Simulation summary

Formula  Space group  System  Theory  Remark  Result
the reaction CH3NH2* → CH3NH* + H* on Mo/N-terminated β-Mo2N(001)  -  -  rev-vdW-DF2  this method missed its lab check  energy barrier for the surface reaction from the adsorbed initial state 1.04 eV; energy of the activated complex relative to the reactant in the gas phase -0.44 eV
MgAl<sub>2</sub>O<sub>4</sub> (amorphous)  -  reaction Mg-O + H2O → Mg-OH + H-O of one molecule with one Mg-O bond, attack at Mg in 5-fold O coordination, breaking a typical 2.2 Å bond to O, which has 2 Al and 2 Mg nearest neighbors and bond angles of 90°, 95° and 106° with that bond  transition-state theory on r2SCAN+rVV10  not checked against measurements; a learned potential made the glass; other bonds change too; the search is unsure in glasses with a metal; no tunnelling or back reaction  base-10 logarithm of the unimolecular rate constant in s⁻¹ for reaction of the pre-reactive complex at 400 °C 11.1; common logarithm of the rate per bond in s⁻¹ at sorption equilibrium with 1 bar of gas at 400 °C -4.9; base-10 logarithm of the unimolecular rate constant in s⁻¹ for reaction of the pre-reactive complex at 900 °C 12.0; common logarithm of the rate per bond in s⁻¹ at sorption equilibrium with 1 bar of gas at 900 °C -1.0
copper dialuminide  I4/mcm, No. 140  In atom occupying a Cu lattice site, element-rich limits at μ<sub>i</sub> = μ<sub>i</sub>(pure element) or where a vacancy formation energy reaches zero, other compounds neglected  PBEsol on r2SCAN geometries  not checked against measurements  heat of solution of bulk indium at the Cu-rich limit 1.90 eV; heat of solution of bulk indium at the Al-rich limit 1.38 eV
copper  Fm-3m, No. 225  solute element Mn at the (111)-oriented free surface, Mn dopant occupying a step-edge Cu lattice site, one dopant per 7.6 Å step length, non-reconstructed (332) vicinal slab, 11.7 Å terraces, close-packed B-step with a triangular microfacet  DFT-PBEsol  converged only to about 0.04 eV  work-function shift Δφ with respect to the clean surface -0.05 eV
gaseous SiF4(py)  -  name: tetrafluoro(pyridine)silicon  r2SCAN-D4//ωB97X-D3(BJ)  not checked against measurements  vertical ionization potential 10.45 eV; IE_ad (cation made up of loosely associated fragments) 9.10 eV; electron affinity (vertical) 0.38 eV; EA_ad 1.07 eV; E(neutral) − E(anion) at the anion's equilibrium geometry 1.81 eV
Ta(NMe2)5 adsorbed on bare InP(110)  -  molecular adsorption, coverage 0.68 nm⁻²  r2SCAN+rVV10  this method missed its lab check  E<sub>ad</sub> (negative values indicate attraction to the surface) -1.42 eV
Bi_N in free-standing monolayer h-BN  -  -  hybrid DFT (HSE06)  such sites, shapes and spins missed their lab check  total spin magnetisation (q = -1) 1 Bohr magnetons; Bi–B bond length to the nearest neighbor (q = -1) 2.35 Å; Bader partial charge on the Bi atom, cell charge -1 -0.10 e
Hf(NH<sub>3</sub>)I<sub>3</sub>/HfN(100) with mixed Hf/N termination  -  -  rev-vdW-DF2  the program warned about an electronic state  net adsorbate charge (Bader partitioning of the electron density) -0.49 e; work function change upon adsorption at one adsorbate per 1.03 nm² 0.08 eV; ω<sub>max</sub> of the adsorbate (harmonic) 3434 cm^-1
AbA/BcB/AbA/BaB/AbA-stacked 5-layer WS<sub>2</sub>  -  stacking listed bottom to top, anions in uppercase  HSE06 on r2SCAN+rVV10 geometries  not checked against measurements  ⟨φ⟩_2 − ⟨φ⟩_1 (layer averages of the electrostatic potential at the atoms, numbered from the lowest layer) -41.5 mV; ⟨φ⟩_3 − ⟨φ⟩_2 (layer averages of the electrostatic potential at the atoms, numbered from the lowest layer) 48.9 mV; ⟨φ⟩_4 − ⟨φ⟩_3 (layer averages of the electrostatic potential at the atoms, numbered from the lowest layer) -0.4 mV; ⟨φ⟩_5 − ⟨φ⟩_4 (layer averages of the electrostatic potential at the atoms, numbered from the lowest layer) -6.2 mV
electron-impact cracking of SeOF<sub>4</sub> gas to SeF<sub>4</sub>⁺ + O + 2e⁻  -  -  CCSD(T)//ωB97X-D3(BJ)  not checked against measurements  thermochemical threshold at 0 K 14.45 eV
diamond cubic silicon  -  C interstitial, charge -1, spin 1/2, about Cs symmetry, nucleus: Si with 4 Si at 2.32 to 2.36 Å, 3.68 Å from the atom with the most spin, mean of 2 alike  hybrid DFT (HSE06)  the isotropic part lacks core polarization  ²⁹Si A-tensor principal component of least magnitude -20.1 MHz; ²⁹Si principal hyperfine coupling constant (intermediate in magnitude) -21.1 MHz; largest-magnitude principal component of A(²⁹Si) -28.3 MHz
XeF<sub>2</sub> on unpassivated, bare Ru(0001)  -  coverage 0.99 per nm², reacted: split into Xe (on Ru) and 2 × F (on Ru), 2 Xe-F bonds opened  vdW-DF2  the same calculation in r2SCAN+rVV10 missed its lab check  reaction energy for chemisorption from the gas, with reaction at the surface (negative = exothermic) -4.91 eV
excess Mo atom dissolved in fluorosilicate glass (SiOF) at 7% F  -  defect charge 0, energetically preferred site of each cell, arithmetic mean over cells  HSE06 on r2SCAN geometries  not checked against measurements; the glass is a bond-switching model; the glass settled further in some cells  insertion energy relative to an isolated Mo atom -0.60 eV
N_O accompanied by added F near the interface of an a-SiO<sub>2</sub> layer on a-InGaZnO<sub>4</sub> (model #2)  -  d<sub>int</sub> = 6.4 Å (in a-InGaZnO<sub>4</sub>, from interface #1)  hybrid DFT (HSE06)  one site in one model; its depth differs with its charge  total spin moment in charge state -1 1 Bohr magnetons; largest atomic Hirshfeld spin population, on N, charge state -1 0.76 Bohr magnetons
bare AlN(10-10)  -  etch step CH3Cl(g) → CH3 (on 1 Al and 1 N) + Cl (on 1 Al) (CH3Cl breaking its C-Cl bond), 0.93 nm² cell  r2SCAN+rVV10  -  vacuum-referenced highest occupied eigenvalue of the slab prior to the step -5.85 eV; slab LUMO energy vs. vacuum before the reaction step -2.73 eV; change in the slab's outward dipole per simulation cell on going from the unreacted surface to the saddle point 0.09 e Å
thermal ALD of Ni2Si on Ni-terminated δ-Ni2Si(100) (axes b < a < c) from Ni(EtCp)2, then SiH3N(CH3)2  -  doses: 10 Pa for 2 s then 100 Pa for 10 s, with 5 s purges  a mean-field microkinetic model on r2SCAN+rVV10//rev-vdW-DF2 (worse than guessing on published processes)  this model missed its lab check; growth from the precursor alone may be false; the model has no sink for the precursor's carbon, so any that stays limits growth; saturation is unsure, as dense layers rebuild the surface; no growth of Ni2Si, with solid C favoured; that may be false, as this functional puts deposition too far uphill; not yet steady  net Ni growth per cycle at 200 °C 0.00 atoms/nm²; net Si growth per cycle at 200 °C 0.0063 atoms/nm²; net Ni growth per cycle at 300 °C 0.0072 atoms/nm²; net Si growth per cycle at 300 °C 0.014 atoms/nm²